DFT results

An In atom (bonded to 6 O; 2.68 Å from the defect) at interstitial H (charge +1; as a hydroxyl; nearest metals Zn at 2.6 Å, In at 2.6 Å, In at 2.7 Å, In at 2.7 Å and In at 2.8 Å) in amorphous In-Ga-Zn oxide (In:Ga:Zn = 5:1:3) was studied in LAK on r2SCAN geometries (remark: such values missed their lab check, which had only other elements; a learned potential made the glass), where its quadrupole coupling C_Q of ¹¹⁵In equals 116 MHz.